Calculations on the reaction Ru(acac)2(CO)2(g) + 3 O2(g) → Ru(s) + 12 CO(g) + 7 H2(g) (acac: acetylacetonate) with ωB97M-V with measured sublimation enthalpies (remark: this method missed its lab check) yield a reaction enthalpy at 298 K of -2.06 eV. Calculations on the reaction MoO2(acac)2(g) + 2 O2(g) → Mo(s) + 10 CO(g) + 7 H2(g) (acac: acetylacetonate) with CCSD(T) with measured sublimation enthalpies yield a reaction enthalpy at 298 K of 0.79 eV. Calculations on the reaction Ir(EtCp)(cod)(g) + 15 HCOOH(g) → Ir(s) + 30 CO(g) + 51/2 H2(g) (cod: 1,5-cyclooctadiene) with ωB97M-V with measured sublimation enthalpies (remark: this method missed its lab check) yield a reaction enthalpy at 298 K of 24.47 eV. With ωB97M-V with measured sublimation enthalpies, we obtain for the reaction Rh(CH2CHCH2)3(g) + 9 (CH3)2NNH2(g) → Rh(s) + 9 CH3NCH2(g) + 9 HCN(g) + 33/2 H2(g) (remark: this method missed its lab check) a reaction enthalpy at 298 K of 10.89 eV.